Calculated properties

DD-PBE0 on HSE06 geometries predicts that a vacancy of As next to a vacancy of Ga in zinc-blende GaAs (F-43m) (charge +1, spin 1/2, about Cs symmetry, nucleus: As with 3 Ga at 2.45 Å, with the most spin) (remark: sensitive to the k-mesh; the isotropic part lacks core polarization) has an isotropic ⁷⁵As hyperfine coupling a of 296 MHz and an axial ⁷⁵As hyperfine coupling b (A∥ = a + 2b) of 125 MHz.